Task: estimate the EAM (force field) result for Al5 Cu1 (#47) (remark: without LO-TO splitting).
Answer: maximum zone-center phonon frequency (no LO-TO splitting) 291 cm-1

Task: estimate the PET-OMat-S (machine-learned potential) result for ordered HfIn0.5Ga0.5 (#38) (remark: without LO-TO splitting).
Answer: maximum zone-center phonon frequency (no LO-TO splitting) 215 cm-1

Task: estimate the PBEsol result for Ag1 Ba2 Br6 Na1 (#146) (at 1 GPa) (remark: without LO-TO splitting).
Answer: maximum zone-center phonon frequency (no LO-TO splitting) 192 cm-1

Task: estimate the PET-OMAD-S (machine-learned potential) result for Nb1 Ta2 (#139) (remark: without LO-TO splitting).
Answer: maximum zone-center phonon frequency (no LO-TO splitting) 165 cm-1

Task: estimate the SevenNet-0 (machine-learned potential) result for calcium indium oxide (#227) (-3.6% biaxial strain in the (001) plane, other dimensions held) (remark: without LO-TO splitting).
Answer: maximum zone-center phonon frequency (no LO-TO splitting) 597 cm-1

Q: What does PET-MAD-S 1.6 (machine-learned potential) give for B2 LiPd (+3% biaxial strain in the (111) plane) (remark: without LO-TO splitting)?
A: The maximum zone-center phonon frequency (no LO-TO splitting) is 401 cm-1.

Task: estimate the PBEsol result for SrZrPd2 (P4/mmm) (-1% biaxial strain in the (001) plane) (remark: doubtful: the k-mesh, or the interpolation on it, may be too coarse; without LO-TO splitting).
Answer: maximum zone-center phonon frequency (no LO-TO splitting) 182 cm-1

Q: What does HSE06 give for Hf1 K2 Pb1 Te4 (#10) (at 1 GPa) (remark: without LO-TO splitting)?
A: The maximum zone-center phonon frequency (no LO-TO splitting) is 156 cm-1.

Q: What does HSE06 give for Au1 Ca1 Mg1 Si2 (#119) (remark: without LO-TO splitting)?
A: The maximum zone-center phonon frequency (no LO-TO splitting) is 464 cm-1.

Task: estimate the PET-OMat-S (machine-learned potential) result for L12 Fe3Ga (+1% biaxial strain in the (001) plane) (remark: without LO-TO splitting).
Answer: maximum zone-center phonon frequency (no LO-TO splitting) 276 cm-1

Task: estimate the PBEsol result for Ta1 Zn3 (#187) (remark: without LO-TO splitting).
Answer: maximum zone-center phonon frequency (no LO-TO splitting) 224 cm-1

Q: What does SevenNet-0 (machine-learned potential) give for Li2BiSbTe4 (P2/m) (remark: without LO-TO splitting)?
A: The maximum zone-center phonon frequency (no LO-TO splitting) is 223 cm-1.

Task: estimate the r2SCAN+D3(BJ) result for Be2SeTe (I-42d) (remark: without LO-TO splitting).
Answer: maximum zone-center phonon frequency (no LO-TO splitting) 579 cm-1

Task: estimate the MACE-MPA-0 (machine-learned potential) result for Ga5B3N6As2 (P3m1) (remark: without LO-TO splitting).
Answer: maximum zone-center phonon frequency (no LO-TO splitting) 985 cm-1

Q: What does r2SCAN give for As3 Cs1 Mg4 (#123) (remark: without LO-TO splitting)?
A: The maximum zone-center phonon frequency (no LO-TO splitting) is 315 cm-1.

Task: estimate the r2SCAN result for Ni2 Si3 (#194) (remark: without LO-TO splitting).
Answer: maximum zone-center phonon frequency (no LO-TO splitting) 384 cm-1

Q: What does MACE-MPA-0 (machine-learned potential) give for Au7 Ge1 (#225) (remark: without LO-TO splitting)?
A: The maximum zone-center phonon frequency (no LO-TO splitting) is 129 cm-1.

Task: estimate the rVV10 result for Ti2HgCl4 (C2/m) (remark: without LO-TO splitting).
Answer: maximum zone-center phonon frequency (no LO-TO splitting) 382 cm-1

Task: estimate the HSE06+D3(BJ) result for S4 Sn1 Zr1 (#10) (remark: without LO-TO splitting).
Answer: maximum zone-center phonon frequency (no LO-TO splitting) 353 cm-1

Task: estimate the HSE12s result for Ag2 Ba1 Mg1 O8 V2 (#147) (+0.75% uniaxial strain along [1-100]) (remark: without LO-TO splitting).
Answer: maximum zone-center phonon frequency (no LO-TO splitting) 938 cm-1

Q: What does PET-OMat-S (machine-learned potential) give for Al1 Ga2 In2 P5 (#119) (remark: without LO-TO splitting)?
A: The maximum zone-center phonon frequency (no LO-TO splitting) is 425 cm-1.

Q: What does LDA give for iron disilicide (#123) (remark: without LO-TO splitting)?
A: The maximum zone-center phonon frequency (no LO-TO splitting) is 557 cm-1.

Task: estimate the PBEsol result for Au2 Cu2 Sb1 Sn1 (#160) (remark: without LO-TO splitting).
Answer: maximum zone-center phonon frequency (no LO-TO splitting) 186 cm-1

Task: estimate the r2SCAN result for Mo3 Nb2 (#166) (at 4 GPa) (remark: without LO-TO splitting).
Answer: maximum zone-center phonon frequency (no LO-TO splitting) 253 cm-1

Task: estimate the MACE-MPA-0+D3(BJ) (machine-learned potential) result for Cd2Zn3Se3Te2 (R3m) (remark: without LO-TO splitting).
Answer: maximum zone-center phonon frequency (no LO-TO splitting) 225 cm-1

Task: estimate the r2SCAN result for Ac1 Rb2 Se4 Y1 (#10) (remark: without LO-TO splitting).
Answer: maximum zone-center phonon frequency (no LO-TO splitting) 176 cm-1

Q: What does r2SCAN+D3(BJ) give for diarsenic triselenide (#164) (at 2 GPa) (remark: without LO-TO splitting)?
A: The maximum zone-center phonon frequency (no LO-TO splitting) is 268 cm-1.

Task: estimate the LDA result for Cl1 I1 Sr1 (#156) (remark: without LO-TO splitting).
Answer: maximum zone-center phonon frequency (no LO-TO splitting) 197 cm-1

Task: estimate the r2SCAN+D3(BJ) result for At3 La1 (#63) (remark: without LO-TO splitting).
Answer: maximum zone-center phonon frequency (no LO-TO splitting) 132 cm-1

Task: estimate the r2SCAN result for ordered ZnSe0.5Te0.5 (#31) (remark: without LO-TO splitting).
Answer: maximum zone-center phonon frequency (no LO-TO splitting) 213 cm-1

Task: estimate the HSEsol result for Mg2YSi2 (P4/mmm) (remark: without LO-TO splitting).
Answer: maximum zone-center phonon frequency (no LO-TO splitting) 496 cm-1

Task: estimate the HSE06 result for YNi4Al (Cmmm) (remark: without LO-TO splitting).
Answer: maximum zone-center phonon frequency (no LO-TO splitting) 387 cm-1